When Zr$_3$Al$_2$ (No. 127) is calculated with DFT-r2SCAN, the interband ε$_2$ averaged over 800–2500 nm is 23.
When Ba$_3$Mg$_4$Ga$_4$ (No. 71) is calculated with DFT-r2SCAN, the interband ε$_2$ averaged over 800–2500 nm is 26.
When Ti4GaAl5 (P4/m) is calculated with DFT-r2SCAN, the interband ε$_2$ averaged over 800–2500 nm is 37.
When V$_4$AgGaC$_2$ (No. 187) is calculated with DFT-r2SCAN, the interband ε$_2$ averaged over 800–2500 nm is 40.
When LaMgRu (No. 64) is calculated with DFT-r2SCAN, the interband ε$_2$ averaged over 800–2500 nm is 24.
When La$_6$AlSe$_5$ (No. 12) is calculated with r²SCAN+rVV10, the interband ε$_2$ averaged over 800–2500 nm is 13.
When Sc$_5$Ni$_9$Si$_7$ (No. 174) is calculated with DFT-r2SCAN, the interband ε$_2$ averaged over 800–2500 nm is 37.
We ran DFT-r2SCAN on ZrAlSi (No. 63) and found that its interband ε$_2$ averaged over 800–2500 nm is 28.
When ZrIrIn5 (P4/mmm) is calculated with DFT-r2SCAN, the interband ε$_2$ averaged over 800–2500 nm is 24.
We ran DFT-r2SCAN on SrScAu$_2$Ga$_2$ (No. 164) and found that its interband ε$_2$ averaged over 800–2500 nm is 13.
We ran DFT-r2SCAN on ScRuIn$_5$ (No. 123) and found that its interband ε$_2$ averaged over 800–2500 nm is 29.
When V$_5$Mo$_2$Rh (No. 139) is calculated with DFT-r2SCAN, the interband ε$_2$ averaged over 800–2500 nm is 64.
We ran DFT-r2SCAN on YZrAl2 (Pmmm) and found that its interband ε$_2$ averaged over 800–2500 nm is 31.
When Pt2HfSn (Cmcm) is calculated with DFT-r2SCAN, the interband ε$_2$ averaged over 800–2500 nm is 26.
When Zr$_3$CS$_3$ (No. 11) is calculated with DFT-r2SCAN, the interband ε$_2$ averaged over 800–2500 nm is 12.
We ran DFT-r2SCAN on Zr3S (I-4) and found that its interband ε$_2$ averaged over 800–2500 nm is 45.
We ran r²SCAN+rVV10 on NiGaTe (No. 166) and found that its interband ε$_2$ averaged over 800–2500 nm is 19.
When YZrGa$_6$ (No. 123) is calculated with DFT-r2SCAN, the interband ε$_2$ averaged over 800–2500 nm is 38.
When Y$_3$Pd$_2$Al$_9$ (No. 71) is calculated with DFT-r2SCAN, the interband ε$_2$ averaged over 800–2500 nm is 36.
We ran r²SCAN+rVV10 on AgAuSnSe4 (Imma) and found that its interband ε$_2$ averaged over 800–2500 nm is 16.
When ScCoSi$_2$ (No. 71) is calculated with DFT-r2SCAN, the interband ε$_2$ averaged over 800–2500 nm is 27.
When Th$_4$GeAsTe$_2$ (No. 10) is calculated with r²SCAN+rVV10, the interband ε$_2$ averaged over 800–2500 nm is 22.
We ran DFT-r2SCAN on Ca$_2$RuRh$_3$Si$_4$ (No. 115) and found that its interband ε$_2$ averaged over 800–2500 nm is 24.
When Ni$_4$Pd$_5$Cu (No. 123) is calculated with DFT-r2SCAN, the interband ε$_2$ averaged over 800–2500 nm is 39.